Calculated properties

orthorhombic Al$_3$Au$_3$Zr$_2$Sc (space group No. 38), +2% (001) biaxial strain | MACE-MPA-0 (machine-learned potential) | strain energy 7.590 meV atom⁻¹ | mean in-plane stress σ$_∥$ (positive = tensile) 3.182 GPa
tetragonal Al$_4$CoSc$_2$Ge$_2$ (space group No. 139), -1.2% (100) biaxial strain | PET-OMat-S (machine-learned potential) | strain energy 3.278 meV atom⁻¹ | mean in-plane stress σ$_∥$ (positive = tensile) -2.620 GPa
rhombohedral InGeTe$_3$ (space group No. 148), -4.5% (0001) biaxial strain | rev-vdW-DF2 | strain energy 36.90 meV atom⁻¹ | mean in-plane stress σ$_∥$ (positive = tensile) -4.314 GPa
rhombohedral Al$_5$CuCo$_4$ (space group No. 166), +1% (0001) biaxial strain | CHGNet 0.3.0 (machine-learned potential) | strain energy 1.944 meV atom⁻¹ | mean in-plane stress σ$_∥$ (positive = tensile) 2.616 GPa
monoclinic Mg$_4$SrO$_5$ (space group No. 12), +3% (001) biaxial strain | PET-OMat-S (machine-learned potential) | strain energy 11.99 meV atom⁻¹ | mean in-plane stress σ$_∥$ (positive = tensile) 5.080 GPa
trigonal Ca$_2$TeF$_2$ (space group No. 164), -1% (11$\bar{2}$0) biaxial strain | r²SCAN | strain energy 1.375 meV atom⁻¹ | mean in-plane stress σ$_∥$ (positive = tensile) -1.067 GPa
hexagonal Bi$_2$In (space group No. 191), +1.6% [1$\bar{1}$00] uniaxial strain, lateral dimensions fixed | PET-OMAD-S (machine-learned potential) | strain energy 1.363 meV atom⁻¹ | uniaxial normal stress (compression negative) 0.905 GPa
monoclinic VNbCaO$_6$ (space group No. 8), [010], [100] shear strain component = +1.5% | PET-OMat-S (machine-learned potential) | strain energy 0.455 meV atom⁻¹ | shear component of the stress tensor 0.700 GPa
cubic Ir$_4$Fe$_{11}$Mn (space group No. 221), +0.8% (001) biaxial strain | PET-OMat-S (machine-learned potential) | strain energy 1.162 meV atom⁻¹ | mean in-plane stress σ$_∥$ (positive = tensile) 1.831 GPa
GdNi2P2 (space group I4/mmm), +1.6% uniaxial strain along [100] | MACE-MPA-0 (machine-learned potential) | strain energy 2.483 meV atom⁻¹ | uniaxial normal stress (compression negative) 3.442 GPa
tetragonal SnCa$_6$SiO$_2$ (space group No. 123), +1.2% (110) biaxial strain | PBEsol+D3 | strain energy 2.736 meV atom⁻¹ | mean in-plane stress σ$_∥$ (positive = tensile) 1.732 GPa
cubic Sn$_3$P$_4$ (space group No. 215), -0.8% (111) biaxial strain | PET-OMAD-S+D3(BJ) (machine-learned potential) | strain energy 0.951 meV atom⁻¹ | mean in-plane stress σ$_∥$ (positive = tensile) -0.832 GPa
orthorhombic Ga$_2$CoHf (space group No. 63), +2% (100) biaxial strain | r²SCAN (remark: doubtful) | strain energy 7.839 meV atom⁻¹
orthorhombic copper zinc silicon selenide (Cu$_2$ZnSiSe$_4$) (space group No. 31), +1% (010) biaxial strain | SevenNet-0 (machine-learned potential) | strain energy 1.153 meV atom⁻¹ | mean in-plane stress σ$_∥$ (positive = tensile) 0.851 GPa
tetragonal CdAg$_4$La$_5$ (space group No. 123), +2% (001) biaxial strain | r²SCAN (remark: doubtful) | strain energy 4.117 meV atom⁻¹
T′-phase lanthanum cuprate, -0.8% (100) biaxial strain | MACE-MPA-0 (machine-learned potential) | strain energy 1.079 meV atom⁻¹ | mean in-plane stress σ$_∥$ (positive = tensile) -1.480 GPa
tetragonal Sr$_3$AsClBr$_2$ (space group No. 123), +1% (001) biaxial strain | MACE-MPA-0 (machine-learned potential) | strain energy 1.762 meV atom⁻¹ | mean in-plane stress σ$_∥$ (positive = tensile) 0.789 GPa
tetragonal Li$_4$Rb$_3$KTe$_4$ (space group No. 107), -0.5% (001) biaxial strain | GGA-PBEsol | strain energy 0.164 meV atom⁻¹ | mean in-plane stress σ$_∥$ (positive = tensile) -0.176 GPa
cubic SnTi$_3$ (space group No. 221), -0.8% (001) biaxial strain | HSE | strain energy 0.680 meV atom⁻¹ | mean in-plane stress σ$_∥$ (positive = tensile) -0.635 GPa
trigonal Ag$_2$SrSeTe (space group No. 156), +3% (10$\bar{1}$0) biaxial strain | LDA | strain energy 11.14 meV atom⁻¹ | mean in-plane stress σ$_∥$ (positive = tensile) 2.367 GPa
tetragonal CrLiKO$_4$ (space group No. 82), biaxially strained by +2% in the (001) plane, cell otherwise fixed | r²SCAN | strain energy 2.068 meV atom⁻¹ | mean in-plane stress σ$_∥$ (positive = tensile) 1.224 GPa
CsSnBr3 (space group P4/mbm), +3% biaxial strain in the (001) plane, other dimensions held | r²SCAN | strain energy 8.914 meV atom⁻¹ | mean in-plane stress σ$_∥$ (positive = tensile) 1.216 GPa
Ta3N5 (space group Cmcm), +0.5% biaxial strain in the (100) plane | CHGNet 0.3.0 (machine-learned potential) | strain energy 0.504 meV atom⁻¹ | mean in-plane stress σ$_∥$ (positive = tensile) 1.230 GPa
Sn2Si5C (space group I-4), +2.4% biaxial strain in the (001) plane | MACE-MPA-0 (machine-learned potential) | strain energy 4.323 meV atom⁻¹ | mean in-plane stress σ$_∥$ (positive = tensile) 1.427 GPa
BaSrAgBi (space group F-43m), +2% biaxial strain in the (111) plane, other dimensions held | r²SCAN | strain energy 5.548 meV atom⁻¹ | mean in-plane stress σ$_∥$ (positive = tensile) 1.328 GPa
La2Y3LuO9 (space group P3m1), -0.8% biaxial strain in the (10-10) plane | GGA-PBEsol | strain energy 0.649 meV atom⁻¹ | mean in-plane stress σ$_∥$ (positive = tensile) -0.820 GPa
Mg3WN4 (space group C2/m), +1% biaxial strain in the (001) plane, other dimensions held | MACE-MPA-0 (machine-learned potential) | strain energy 1.496 meV atom⁻¹ | mean in-plane stress σ$_∥$ (positive = tensile) 1.842 GPa
monoclinic GaIn$_5$P$_4$Sb$_2$ (space group No. 8), +0.8% (001) biaxial strain | r²SCAN | strain energy 1.076 meV atom⁻¹ | mean in-plane stress σ$_∥$ (positive = tensile) 0.800 GPa
SiO2 (space group P6222), +2.4% uniaxial strain along [0001], other dimensions held | MACE-MPA-0 (machine-learned potential) | strain energy 5.042 meV atom⁻¹ | uniaxial normal stress (compression negative) 4.788 GPa
tetragonal Rh$_4$TiMg$_3$ (space group No. 123), +2.4% [001] uniaxial strain | r²SCAN (remark: doubtful) | strain energy 3.187 meV atom⁻¹
tetragonal In$_3$CuAg$_{12}$ (space group No. 123), +1.2% [110] uniaxial strain | PET-OMAD-S (machine-learned potential) | strain energy 0.542 meV atom⁻¹ | uniaxial normal stress (compression negative) 0.854 GPa
MgZnHg2Te4 (space group I-42m), +3% biaxial strain in the (001) plane, other dimensions held | GGA-PBEsol | strain energy 15.48 meV atom⁻¹ | mean in-plane stress σ$_∥$ (positive = tensile) 2.409 GPa